Calculated properties

Cu substituting for Si at the Σ5 (001) twist grain boundary in diamond-cubic Si, in charge state 0, with 1.48 nm² of boundary area per solute atom
functional: DD-PBE0
remark: not checked against measurements
segregation energy from a substitutional site in bulk Si (negative if bound) (most stable site): -1.10 eV